| formula | symmetry | case | functional | remark | mean phonon-defect scattering rate (2 THz) [ns⁻¹] | mean phonon-defect scattering rate (3 THz) [ns⁻¹] | mean phonon-defect scattering rate (4 THz) [ns⁻¹] | mean phonon-defect scattering rate (6 THz) [ns⁻¹] | mean phonon-defect scattering rate (8 THz) [ns⁻¹] | mean phonon-defect scattering rate (12 THz) [ns⁻¹] |
|---|---|---|---|---|---|---|---|---|---|---|
| 4H-carborundum | #186 | Ca_Si, 1×10²⁰ defects per cm³ on Si k sites of the 4H polytype, +1 charge state, 3 unpaired electrons each, excluding scattering by free carriers | r²SCAN + T-matrix and Boltzmann transport | this method missed its lab check on dopants that give free carriers; the defect's scattering is probably a little low; leaves out scattering by the defect's spin or reorientation | 1.5 | 17 | 390 | 89 | 95 | 110 |